First-principles data

amorphous 5:1:6 indium-gallium-zinc oxide, O atom (bonded to 2 In, 1 Ga and 1 Zn; 3.40 Å from the defect) at an O vacancy with one H 2.0 Å away (charge -1; as H on metal; the missing O was bonded to 1 In, 1 Ga and 1 Zn; the metals nearest to the vacant site are Zn at 1.6 Å, Ga at 1.7 Å, In at 2.3 Å, Zn at 3.4 Å and In at 3.4 Å) by HSE06 on r²SCAN geometries (remark: such values missed their lab check; a learned potential made the glass; it may ionize in a larger cell; metals trap two of the electrons, and in HSE06 such forms are almost never as stable as charge +1) -> C_Q(¹⁷O) 2.25 MHz
4H-SiC (P63mc), Ir on Si's site, 4H polytype, charge -2, spin 3/2, on the hexagonal site of Si, about C3v symmetry, nucleus: Ir with 4 C at 2.06 to 2.08 Å, part of the defect and with the most spin by HSE06 hybrid DFT (remark: transition-metal guests' couplings missed their lab check; the orbital term is left out, and may be large; the isotropic part lacks core polarization; in a test radical the isotropic part was over 25% off the all-electron value) -> anisotropic ¹⁹³Ir hyperfine constant b (A∥ = a + 2b) -0.79 MHz
amorphous InGaZnO4, Zn atom (bonded to 4 O; 2.23 Å from the defect) at an O vacancy with one H 4.2 Å away (charge -1; as H on metal; the missing O was bonded to 2 In, 1 Ga and 1 Zn; the metals nearest to the vacant site are In at 1.6 Å, In at 2.0 Å, Zn at 2.2 Å, Ga at 3.3 Å and Ga at 3.4 Å) by r2SCAN meta-GGA (remark: such values missed their lab check; a learned potential made the glass; metals trap two of the electrons, and in HSE06 such forms are almost never as stable as charge +1; the sign means little, as η is near 1) -> ⁶⁷Zn quadrupole coupling C_Q (eQV_zz/h) 30.4 MHz, asymmetry η_Q of the quadrupole coupling tensor 0.94
bare α-Al2O3(0001), reaction SiH2(NEt2)2 → SiH2(NEt2)* + NEt2* (dissociative adsorption), simulation box cross-sectional area: 1.37 nm2 by r²SCAN+rVV10 (remark: the saddle may be that of another motion) -> calculated thin-slab band gap with surface states for the activated complex 2.71 eV
P diffusion along the Σ5 (001) twist GB in fcc Ir by DFT (PBEsol) (remark: the same calculation in r2SCAN missed its lab check) -> energy of P in the substitutional position above its ground-state configuration there 0.00 eV, energy of the P–vacancy complex on Ir sites above the most stable P configuration there 0.80 eV, energy difference between the P interstitial or interstitialcy and the most stable state of P there 0.38 eV
otherwise unpassivated InP(110) surface, reaction Cl* + H* → HCl(g) (recombinative desorption) at two bonded surface atoms (In-Cl and P-H), slab model with a 1.47 nm² lateral cell by ωB97M-V//r²SCAN+rVV10 (remark: not checked against measurements) -> reaction energy including product desorption 1.56 eV, ΔE_rxn (adsorbed products, before desorption) 1.19 eV, desorption energy of the volatile product 0.37 eV
the reaction Ti(CH3)2Cp2* → Ti(CH3)Cp2* + CH3* on Si-terminated C54-TiSi2(111) precovered with 7.7 CH3 per nm², 1.82 nm² cell by rev-vdW-DF2 (remark: this method missed its lab check on clean surfaces' barriers; the surface itself rearranges) -> activation barrier relative to the adsorbed reactant 1.08 eV, transition-state energy relative to the gas-phase reactant 0.50 eV, change in transition-state energy from the clean surface, with both energies relative to the gas 1.04 eV
cubic diamond (carbon), W substitutional (W_C), relaxed off-site W configuration, +2 charge state by r²SCAN + T-matrix (remark: not checked against measurements) -> lowest resonant phonon-scattering frequency, sharp or broad, from the scattering phase shifts 5.3 THz
bixbyite In2O3 (Ia-3), Si on In's site next to Zn on In's site, charge +1, spin 1/2, on the In site with 6 O at a mean 2.19 Å and the In site with 6 O at a mean 2.19 Å, about C1 symmetry, nucleus: O with 1 Si at 1.65 Å and 1 In at 2.33 Å, 2.23 Å from the atom with the most spin by HSE06 hybrid DFT (remark: a lower, rearranged state exists) -> l = 1 component of the spin population in the atom's PAW sphere 0.357 electrons
cubic ScAl (Pm3̄m), vacancy-mediated migration of Ru, starting from an Ru_Sc–V_Sc pair, whose minimum-energy arrangement puts Ru on the Al sublattice by RPBE on r²SCAN geometries (remark: not checked against measurements; may not be converged with the cell's size; the host rearranges differently round the pair and the lone vacancy) -> solute–vacancy binding enthalpy at 0 K (positive when the pair is bound) 0.18 eV
monoclinic HfO2 (P21/c), Mg on Hf's site next to interstitial Cu, charge +2, spin 1/2, about C1 symmetry, nucleus: O with 3 Hf at 2.05 to 2.14 Å, 2.64 Å from the atom with the most spin by HSE06 hybrid DFT -> ¹⁷O A-tensor eigenvalue of smallest magnitude 2.00 MHz, ¹⁷O HFC principal value A_ii (second largest in magnitude) 2.42 MHz, principal component of A(¹⁷O) with the largest absolute value -38.7 MHz, core-polarization contribution to the ¹⁷O isotropic hyperfine coupling constant 11.5 MHz
SiO₂ on strained Si₀.₇₅Ge₀.₂₅(110) lattice-matched in plane to Si, O atom (bonded to 2 Si at 1.61 Å with an angle of 140°; 3.8 Å from the defect's centre; 3.5 Å into the amorphous SiO2 from the interface) at a Si dangling bond (backed by three Si, a centre of the Pb family) with added F (charge 0; 0.3 Å into the Si0.75Ge0.25 from the interface) in a stack by r²SCAN ΔSCF on HSE06 geometries (remark: atoms' shifts narrowly missed their lab check; one small model of the interface) -> O 1s core-level shift with respect to the mean binding energy in the interior of a-SiO₂ without the defect -0.25 eV
layered hexagonal (held flat) ZnO with Li on 4.17% of the cation sites and Sc on 4.17% of the cation sites, stress-free, one quasi-random Zn44Li2Sc2O48 cell by HSE06 on r²SCAN+rVV10 geometries (remark: not checked against measurements) -> VBO vs. wurtzite phase, anion-site alignment 0.00 eV, conduction-band offset relative to the wurtzite phase, aligned at the anions 0.05 eV
bare Ta(110), ordered monolayer of the amine C18H39N (R-NH2 → RNH2*, R = octadecyl), 4.35 molecules per nm², 1 per cell by BEEF-vdW on rev-vdW-DF2 geometries (remark: not checked against measurements) -> energy of reaction per attached molecule starting from the unfunctionalised substrate and the gas (negative if downhill) -2.03 eV, work function of the unfunctionalized surface 5.01 eV
bare TiO₂ anatase (101) surface, surface Ti atom (bonded to 5 O, and to As of the adsorbate; 0.8 Å below the adsorbate-free surface's top heavy atom) beside intact adsorbed AsH3, adsorbate coverage of 0.86 per nm² by r²SCAN ΔSCF on r²SCAN+rVV10 geometries (remark: its lab check passed, but had no case like this; its calibration, in a metal, may not carry over; less sure for a transition metal in a compound) -> BE(Ti 2p3/2) relative to E_vac of the surface prior to adsorption (single-line experimental calibration) 463.29 eV
free-standing 2H-MoTe₂ monolayer with an Pt interstitial inside the layer by HSE06 hybrid DFT (remark: may be a broken-symmetry spin state; such sites, shapes and spins missed their lab check) -> N_↑ − N_↓ (q = 0) 0.0 μ_B, N_↑ − N_↓ (q = -1) 1 μ_B